Computed values

At the r²SCAN+SOC level, triclinic Ta2Se9 [No. 2] shows a valence-band spin-splitting energy of 0.00 meV, a valence-band spin-splitting coefficient α of 0.00 eV Å, a conduction-band spin splitting of 0.00 meV and a k-linear conduction-band spin-splitting coefficient of 0.00 eV Å.
According to r²SCAN+SOC, Na3PaO4 [Cmmm] has a valence-band spin-splitting energy of 0.00 meV, a valence-band spin-splitting coefficient α of 0.00 eV Å, a conduction-band spin splitting of 0.00 meV and a k-linear conduction-band spin-splitting coefficient of 0.00 eV Å.
At the r²SCAN+SOC level, rhombohedral PbHg2UO6 [No. 148] shows a valence-band spin-splitting energy of 0.00 meV, a valence-band spin-splitting coefficient α of 0.00 eV Å, a conduction-band spin splitting of 0.00 meV and a k-linear conduction-band spin-splitting coefficient of 0.00 eV Å.
At the r²SCAN+SOC level, La2H2I3Cl [P3m1] shows a valence-band spin-splitting energy of 10 meV and a conduction-band spin splitting of 0.00 meV.
According to r²SCAN+SOC, monoclinic C2H2Cu3I2N3 [No. 13] has a valence-band spin-splitting energy of 0.00 meV, a valence-band spin-splitting coefficient α of 0.00 eV Å, a conduction-band spin splitting of 0.00 meV and a k-linear conduction-band spin-splitting coefficient of 0.00 eV Å.
At the r²SCAN+SOC level, Na2SiO3 [Cmc21] shows a valence-band spin-splitting energy of 0.00 meV and a conduction-band spin splitting of 0.00 meV.
At the r²SCAN+SOC level, NaNb3Te4O16 [P21/m] shows a valence-band spin-splitting energy of 0.00 meV, a valence-band spin-splitting coefficient α of 0.00 eV Å, a conduction-band spin splitting of 0.00 meV and a k-linear conduction-band spin-splitting coefficient of 0.00 eV Å.
According to r²SCAN+SOC, H2TeO4 [Pc] has a valence-band spin-splitting energy of 0.00 meV and a conduction-band spin splitting of 0.00 meV.
According to r²SCAN+SOC, monoclinic Tl2Hg3Se4 [No. 15] has a valence-band spin-splitting energy of 0.00 meV, a valence-band spin-splitting coefficient α of 0.00 eV Å, a conduction-band spin splitting of 0.00 meV and a k-linear conduction-band spin-splitting coefficient of 0.00 eV Å.
According to r²SCAN+SOC, tetragonal RbGa(NH2)4 [No. 85] has a valence-band spin-splitting energy of 0.00 meV, a valence-band spin-splitting coefficient α of 0.00 eV Å, a conduction-band spin splitting of 0.00 meV and a k-linear conduction-band spin-splitting coefficient of 0.00 eV Å.
According to r²SCAN+SOC, monoclinic TlThTe2Br [No. 11] has a valence-band spin-splitting energy of 0.00 meV, a valence-band spin-splitting coefficient α of 0.00 eV Å, a conduction-band spin splitting of 0.00 meV and a k-linear conduction-band spin-splitting coefficient of 0.00 eV Å.
At the r²SCAN+SOC level, orthorhombic Ca3PbS4 [No. 47] shows a valence-band spin-splitting energy of 0.00 meV, a valence-band spin-splitting coefficient α of 0.00 eV Å, a conduction-band spin splitting of 0.00 meV and a k-linear conduction-band spin-splitting coefficient of 0.00 eV Å.
According to r²SCAN+SOC, Ca2YAgS4 [P2/m] has a valence-band spin-splitting energy of 0.00 meV, a valence-band spin-splitting coefficient α of 0.00 eV Å, a conduction-band spin splitting of 0.00 meV and a k-linear conduction-band spin-splitting coefficient of 0.00 eV Å.
At the r²SCAN+SOC level, triclinic C4H6AuClN2 [No. 2] shows a valence-band spin-splitting energy of 0.00 meV, a valence-band spin-splitting coefficient α of 0.00 eV Å, a conduction-band spin splitting of 0.00 meV and a k-linear conduction-band spin-splitting coefficient of 0.00 eV Å.
According to r²SCAN+SOC, monoclinic C6H18Cl2O6P2Pd [No. 9] has a valence-band spin-splitting energy of 3 meV and a conduction-band spin splitting of 1 meV.
According to r²SCAN+SOC, rhombohedral Ag2PbSnCl6 [No. 146] has a valence-band spin-splitting energy of 0.00 meV, a valence-band spin-splitting coefficient α of 0.06 eV Å, a conduction-band spin splitting of 200 meV and a k-linear conduction-band spin-splitting coefficient of 0.91 eV Å.